compound  case  theory  remark  result
near-interface Ge dangling bond (back bonds: 2 Ge, 1 O) in GeO2 on Ge(001)  0.8 Å into the Ge from interface 1  hybrid DFT (HSE06)  one site in one model; one charge is only metastable; this method failed its lab check on Si and SiC  thermodynamic transition level ε(+1/0) relative to the Ge valence band maximum -0.04 eV; (+1/0) charge transition level below the CBM of Ge 0.71 eV; +1/0 trap level above the valence band edge of amorphous GeO2 3.51 eV; E_c − E(+1/0), amorphous GeO2 1.68 eV
NH2 adsorbed on Al-terminated Al3Ti(110)  -  RPBE//rev-vdW-DF2  the same calculation in rev-vdW-DF2 missed its lab check  formation energy ΔE_f with respect to gaseous NH3 and H2 -0.69 eV
InGaZnO4 (amorphous, low density, 5.24 g/cm³)  O atom (of a hydroxyl; neighbours Ga at 1.96 Å (which has 5 O), Zn at 1.98 Å (4 O); H at 0.968 Å; 0.97 Å from the defect) at interstitial H (charge -1; as a hydroxyl; nearest metals Ga at 2.4 Å, Zn at 2.5 Å, Ga at 3.1 Å, Ga at 3.6 Å and Zn at 3.6 Å)  DFT (r2SCAN)  such values missed their lab check; a learned potential made the glass; it may ionize in a larger cell; metals trap two of the electrons, and in HSE06 such forms are almost never as stable as charge +1; includes a lasting rearrangement of the glass; the sign means little, as η is near 1  nuclear quadrupole coupling constant C_Q of ¹⁷O -6.40 MHz; η_Q 0.97
Ru(0001)-(2×2) with 0.25 ML of O in hcp sites  surface Ru atom (bonded to O and 9 Ru, and to I of the adsorbate; 1.1 Å below the adsorbate-free surface's top heavy atom; one of 4 alike) beside reacted SiI4 (split into ISi (on O and Ru) and 3 × I (on Ru)), coverage 0.99 per nm²  r²SCAN+rVV10  other products may be lower  d_Ru-O 2.04 angstrom; lower end of the Ru–Ru bond-length range 2.60 angstrom; longest Ru–Ru bond length 2.85 angstrom; surface–adsorbate Ru–I bond length 2.79 angstrom
the gas-phase oxidative addition Ir(acac)(CO) + NH3 → IrH(acac)(NH2)(CO)  acac: acetylacetonate  transition-state theory with Eckart tunneling on PW6B95-D3(BJ)//ωB97X-D3(BJ)  the same calculation in ωB97M-V missed its lab check on rates; in ωB97M-V at 300 °C it's limited by collisions, so only an upper bound; overstated, as the saddle lies below the reactants; may be far slower at low pressure; the pair may be trapped as a complex  log10 k at 100 °C (high-pressure limit, k in cm³ molecule⁻¹ s⁻¹) -9.3; log10 k at 200 °C (high-pressure limit, k in cm³ molecule⁻¹ s⁻¹) -9.2; log10 k at 300 °C (high-pressure limit, k in cm³ molecule⁻¹ s⁻¹) -9.3; log10 k at 400 °C (high-pressure limit, k in cm³ molecule⁻¹ s⁻¹) -9.5
amorphous InGaZnO_x (In/Ga/Zn molar ratio 1/1/4)  O atom (bonded to 3 Zn; 3.50 Å from the defect) at an O vacancy holding one H (charge -1; as H on metal; the missing O was bonded to 4 Zn; nearest metals Zn at 1.1 Å, Zn at 1.6 Å, Zn at 2.2 Å, Zn at 3.2 Å and Zn at 3.3 Å)  LAK on r²SCAN geometries  such values missed their lab check; a learned potential made the glass; metals trap two of the electrons, and in HSE06 such forms are almost never as stable as charge +1; includes a lasting rearrangement of the glass  nuclear quadrupole coupling constant C_Q of ¹⁷O 4.00 MHz
amorphous hydrogenated silicon carbide (a-SiC:H) containing 42 at.% hydrogen (Si40C44H60 model)  reaction Si-Si + HCl → Si-Cl + H-Si of one molecule with one Si-Si bond, at one 2.4 Å bond picked as typical, with the attacked Si bonded to 1 H, 1 C and 2 Si, and the leaving Si to 3 C and 1 Si at angles of 89°, 111° and 119° to the bond, at the transition state  r²SCAN+rVV10  the glass is a bond-switching model; other bonds change too; the highest of 2 saddles  imaginary frequency (rest of the glass fixed) 25 cm⁻¹; Si(attacked)–Si(leaving) distance 3.12 angstrom; distance of the molecule's chlorine atom from the attacked silicon atom 2.74 angstrom; d(Cl_molecule–H_transferred) 2.67 angstrom; d(Si_leaving–H_transferred) 1.72 angstrom
gas-phase ion-pair formation e⁻ + InH3(NCMe) → InH3⁻ + MeCN⁺ + e⁻  NCMe: acetonitrile  B2GP-PLYP-D3(BJ)//ωB97X-D3(BJ)  not checked against measurements  0 K thermochemical threshold energy 12.15 eV
the aqueous cleavage of the Si-Si bond of Si(OH)3-SiH3 (a cluster model of silicon) by OH⁻  3 further explicit waters, etchant at 1 mol/L, associative path  ωB97M-V/SMD//B3LYP-D4  this method missed its lab check  ΔG‡ at 25 °C (maximum rise in G from the reactants or any prior minimum) 45.4 kJ mol⁻¹; log10 of the per-bond transition state theory rate in s⁻¹ at 25 °C in 1 M etchant 4.8; log10 k_Eyring (second order, per bond, k in L mol⁻¹ s⁻¹, dilute limit, 25 °C) 7.3
Si(100)-(2×1), with one H on each dimer atom  etch step (*Si)SiCl3 → *SiCl + SiCl2(g) (SiCl2 leaving; once the site has reacted with 2 HCl), 1.18 nm² cell  HSE06-D3(BJ)//r²SCAN+rVV10  r2SCAN+rVV10 missed its lab check on barriers  energy barrier 1.65 eV; backward barrier from the adsorbed product state 0.11 eV; overall energy barrier, desorption included (largest energy rise from any state to any later state) 2.07 eV
amorphous In-Ga-Zn oxide (In:Ga:Zn = 2:1:1)  O atom (bonded to 3 In and 1 Ga; 3.99 Å from the defect) at interstitial H (charge -1; as a hydroxyl; nearest metals Zn at 2.4 Å, Ga at 2.9 Å, In at 2.9 Å, In at 2.9 Å and In at 3.0 Å)  LAK on r²SCAN geometries  such values missed their lab check; a learned potential made the glass; it may ionize in a larger cell; metals trap two of the electrons, and in HSE06 such forms are almost never as stable as charge +1; the sign means little, as η is near 1  nuclear quadrupole coupling constant C_Q of ¹⁷O -3.23 MHz
SiH2Cl2 adsorbed on bare TiN(100)  coverage 0.86 per nm², reacted: split into SiH2Cl (on Ti) and Cl (on Ti), 1 Si-Cl bond opened  rev-vdW-DF2  the same calculation in r2SCAN+rVV10 missed its lab check; other products may be lower  reactive adsorption energy from the gas (negative if exothermic) -1.60 eV